{"formula": "Cu₂Co₄Nb₃Ta₃", "sg": "I4/mmm, #139", "xc": "AM05", "remark": "doubtful: it includes the strain energy of another functional's geometry", "energy of mixing from Ta3Co2Cu and Nb3Co2Cu in the P4/mmm structure [meV/atom]": 0.984}